DFT results

We ran hybrid DFT (HSE06) on O vacancy in Ba2MgB6O12 (R-3) (site 18f at 0.05 0.22 0.41) and found that its transition level above valence band (+2/0) is 3.13 eV, its transition level below conduction band (+2/0) is 4.06 eV, its transition level above valence band (0/-1) is 5.89 eV, its transition level below conduction band (0/-1) is 1.30 eV, its transition level above valence band (-1/-2) is 6.48 eV and its transition level below conduction band (-1/-2) is 0.71 eV.
When Zr_La in Ruddlesden-Popper Al2La2O7Sr is calculated with DD-RSH-CAM (remark: further charges may be stable), the transition level above valence band (+1/0) is 5.49 eV and the transition level below conduction band (+1/0) is 0.14 eV.
We ran r2SCAN with HSE06 band edges on Mg_In in ordered In0.5Al0.5N (#122) (remark: further charges may be stable) and found that its transition level above valence band (0/-1) is 0.59 eV and its transition level below conduction band (0/-1) is 1.94 eV.
We ran DD-RSH-CAM on P vacancy in BaZnPF (P4/nmm) (remark: further charges may be stable) and found that its transition level above valence band (+3/+2) is 0.12 eV, its transition level below conduction band (+3/+2) is 1.63 eV, its transition level above valence band (+2/+1) is 0.29 eV, its transition level below conduction band (+2/+1) is 1.45 eV, its transition level above valence band (+1/0) is 1.73 eV and its transition level below conduction band (+1/0) is 0.01 eV.
We ran DFT (r2SCAN) on the Mg_Hf–Al_Hf complex in polar orthorhombic hafnium dioxide (#29) (remark: the host may rearrange around Al_Hf–Mg_Hf(-1)) and found that its transition level above valence band (-1/-3) is 0.92 eV.
We ran hybrid DFT (HSE06) on V_As in AsCd2P3Si2 (#5) and found that its transition level above valence band (0/-1) is 0.76 eV and its transition level below conduction band (0/-1) is 1.15 eV.
When Al on Ge's site in cristobalite-like GeSe2 (I-42d) is calculated with DD-RSH-CAM (remark: further charges may be stable), the transition level above valence band (+1/-1) is 0.57 eV and the transition level below conduction band (+1/-1) is 2.43 eV.
We ran hybrid DFT (HSE06) on Mg_Cu in AgCuSnTe4Zn (#82) and found that its transition level above valence band (+1/0) is 0.44 eV and its transition level below conduction band (+1/0) is 0.00 eV.
We ran hybrid DFT (HSE06) on Si_As in orthorhombic diarsenic pentoxide (site 4a: 0.12 0.03 0.28) (remark: further charges may be stable) and found that its transition level above valence band (0/-1) is 0.76 eV and its transition level below conduction band (0/-1) is 3.01 eV.
When Zn vacancy in MgZn7O8 (Cm) (site 2a at 0.09 0 0.67) is calculated with r2SCAN with HSE06 band edges, the transition level above valence band (-1/-2) is 1.57 eV and the transition level below conduction band (-1/-2) is 1.25 eV.
We ran hybrid DFT (HSE06) on S_Sb in GeS7Sb4 (#11) (2e site (0.84, 0.25, 0.03)) and found that its transition level above valence band (+1/-1) is 0.56 eV and its transition level below conduction band (+1/-1) is 1.07 eV.
When the Mg_Al–C_Al complex in α-aluminium oxide is calculated with hybrid DFT (HSE06) (remark: C_Al–Mg_Al(-4) has rearranged away from the named sites; the host may rearrange around C_Al–Mg_Al(-4); C_Al–Mg_Al(-4) may not be converged), the transition level above valence band (-2/-4) is 6.45 eV and the transition level below conduction band (-2/-4) is 1.66 eV.